Calculated properties

We ran r2SCAN ΔSCF on r2SCAN+rVV10 geometries on a surface Ga atom (bonded to 3 As, and to C of the adsorbate; 0.5 Å below the adsorbate-free surface's top heavy atom) beside intact adsorbed CO on bare GaAs(110) (coverage 0.74 per nm²) (remark: its lab check passed, but had no case like this; its calibration, in a metal, may not carry over) and found that its Ga 2p3/2 core-level binding energy (CLBE, from the surface's pre-adsorption vacuum level, aligned to one measured peak) is 1122.13 eV.
We ran r2SCAN ΔSCF on r2SCAN+rVV10 geometries on a surface Ga atom (bonded to 3 O, and to Cl of the adsorbate; level with the adsorbate-free surface's top heavy atom) beside intact adsorbed MoO2Cl2 on pristine (010) facet of β-phase Ga₂O₃ (at a coverage of 0.73/nm²) (remark: its lab check passed, but had no case like this; the surface is metastable, as it has a lower form; its calibration, in a metal, may not carry over; at best metastable, as a reacted form is lower) and found that its Ga 2p3/2 core-level binding energy (CLBE, from the surface's pre-adsorption vacuum level, aligned to one measured peak) is 1123.17 eV.